Sb/Mo(100) (single adatom)
functional: r²SCAN+rVV10
remark: this method missed its lab check on barriers; the slab's magnetism may be an artefact
activation energy for adatom hopping along the easiest direction: 1.212 eV

B/W(110) (single adatom)
functional: RPBE
remark: the same calculation in r2SCAN+rVV10 missed its lab check on barriers
activation energy for adatom hopping along the easiest direction: 1.122 eV

a single Ru adatom on Cu(111) with a quarter monolayer of Cl
functional: r²SCAN+rVV10
remark: not checked against measurements; the search for paths was incomplete; the adatom is metastable, as it's lower once it enters or rearranges the surface; the added element's arrangement is assumed
activation energy for adatom hopping along the easiest direction: 0.401 eV

one Co atom adsorbed on the Ir(111) slab with an applied equibiaxial tensile strain of 1.5%
functional: r²SCAN+rVV10
remark: not checked against measurements
activation energy for adatom hopping along the easiest direction: 0.228 eV

Hf/Ni(100) (single adatom)
functional: RPBE
remark: the same calculation in r2SCAN+rVV10 missed its lab check on barriers
activation energy for adatom hopping along the easiest direction: 0.678 eV
exchange diffusion barrier with a surface atom: 1.049 eV

single In atom adsorbed on TiN(111) with a monolayer of NH in the positions the next N layer would occupy
functional: RPBE
remark: the same calculation in r2SCAN+rVV10 missed its lab check on barriers; an idealized termination
activation energy for adatom hopping along the easiest direction: 0.195 eV